{"compound": "fluorinated monoclinic HfO2(-111), with 18.3 F per nm²", "system": "C atom (bonded to 3 H and N; C-N 1.46 Å; one of 2 alike) of intact adsorbed Hf(NEtMe)4, coverage 0.76 per nm²", "method": "r2SCAN+rVV10", "remark": "the surface is metastable, as it has a lower form; a bond of the surface opens", "d_min(C–H) [angstrom]": 1.09, "longest C–H bond [angstrom]": 1.10, "height relative to the topmost heavy atom of the surface before adsorption [angstrom]": 1.6}
{"compound": "hydroxylated α-cristobalite SiO₂(101) (single silanols, 4.9 OH/nm²)", "system": "band of the Hf-Cl stretch of Cl bonded to Hf (2 modes per cell) at the reacting site after the step O-HfCl3* + tBuOH → O-HfCl2(OtBu)* + HCl (earlier: HfCl4 binds at O-H and loses Cl as HCl), 1.6 nm² cell", "method": "rev-vdW-DF2", "remark": "the product may have lower forms", "average interatomic distance in the bonds that stretch [angstrom]": 2.356}